Simulation summary

compound  case  method  remark  result
a-SiO2 slab with 4.1 surface OH per nm²  reaction O-H* + RuO4 → O-RuO3(OH)* at a full inhibitor layer of CF3COOH (bound by CF3COOH + OH* → C2O2F3* + H2O; 3.4 per nm²), less one molecule per cell,, 1.45 nm² periodic slab model  r2SCAN+rVV10  one patch of a glass that a learned potential made; the slab has a lower form  reacting H-O distance at the transition state (shorter of two) 1.08 Å; reacting H-O distance at the transition state (longer of two) 1.37 Å; reacting Ru-O distance at the transition state 2.22 Å
clean (111) facet of Cu  reaction [C4H9O3P]H* + RuO4 → [C4H9O3P]ORuO2(OH)* at a full inhibitor layer of butylphosphonic acid (bound by BuPO3H2 → PC4H10O3* + ½ H2; 5.4 per nm²), 1.48 nm² periodic slab model  r2SCAN+rVV10  -  reacting H-O distance at the transition state 1.15 Å; reacting C-O distance at the transition state 2.42 Å; reacting C-H distance at the transition state 1.43 Å
hydroxylated m-ZrO2(-111) with 4.5 bridging OH/nm²  reaction [C4H8O]H* + MoO2Cl2 → [C4H8O]MoOCl2(OH)* at a full inhibitor layer of butanal (bound by butanal + H* → C4H9O*; 3.0 per nm²), less one molecule per cell,, 1.33 nm² periodic slab model  r2SCAN+rVV10  -  reacting H-O distance at the transition state (shorter of two) 1.13 Å; reacting H-O distance at the transition state (longer of two) 1.33 Å; reacting Mo-O distance at the transition state 2.36 Å
clean (0001) facet of Ru  reaction [C5H6O2]H* + Hf(OtBu)4 → [C5H6O2]Hf(OtBu)3* + tBuOH (Hf(OtBu)4 = tetrakis(tert-butoxo)hafnium) at a full inhibitor layer of acetylacetone (enol) (bound by Hacac → C5H7O2* + ½ H2; 2.5 per nm²), 1.57 nm² periodic slab model  r2SCAN+rVV10  -  reacting H-O distance at the transition state (shorter of two) 1.11 Å; reacting H-O distance at the transition state (longer of two) 1.33 Å; reacting Hf-O distance at the transition state (shorter of two) 2.10 Å; reacting Hf-O distance at the transition state (longer of two) 2.41 Å
amorphous Si3N4 with 4.3×10¹⁴ cm⁻² NH2 and 4.3×10¹⁴ cm⁻² NH  reaction [C6H3N3]H* + RuO4 → [C6H3N3]ORuO2(OH)* at a full inhibitor layer of benzotriazole (bound by benzotriazole + NH2* → C6H4N3* + NH3; 3.4 per nm²), 1.16 nm² periodic slab model  r2SCAN+rVV10  one patch of a glass that a learned potential made; the slab has a lower form  reacting H-O distance at the transition state 1.56 Å; reacting C-O distance at the transition state 1.68 Å; reacting C-H distance at the transition state 1.17 Å
amorphous HfO2 with 6.7 OH per nm²  reaction O-H* + Hf(MeCp)2Me(OMe) → O-Hf(MeCp)2Me* + MeOH (Hf(MeCp)2Me(OMe) = methoxo(methyl)bis(methylcyclopentadienyl)hafnium) at a full inhibitor layer of acetic acid (bound by AcOH + OH* → C2H3O2* + H2O; 6.7 per nm²), less one molecule per cell,, 1.19 nm² cell  r2SCAN+rVV10  a surface atom is drawn up, over an unknown barrier; an unconfirmed saddle; one patch of a glass that a learned potential made  reacting H-O distance at the transition state (shorter of two) 1.15 Å; reacting H-O distance at the transition state (longer of two) 1.26 Å; reacting Hf-O distance at the transition state (shorter of two) 2.24 Å; reacting Hf-O distance at the transition state (longer of two) 2.27 Å
a-Al2O3 slab with 7.2 surface OH per nm²  reaction O-H* + AlMe2(OiPr) → O-AlMe2* + iPrOH (AlMe2(OiPr) = isopropoxodimethylaluminium) at a full inhibitor layer of aniline (bound by aniline + OH* → C6H6N* + H2O; 4.5 per nm²), less one molecule per cell,, 1.11 nm² periodic slab model  r2SCAN+rVV10  an unconfirmed saddle; one patch of a glass that a learned potential made; the slab has a lower form  reacting H-O distance at the transition state (shorter of two) 1.18 Å; reacting H-O distance at the transition state (longer of two) 1.29 Å; reacting Al-O distance at the transition state (shortest of 3) 1.83 Å; reacting Al-O distance at the transition state (longest of 3) 2.78 Å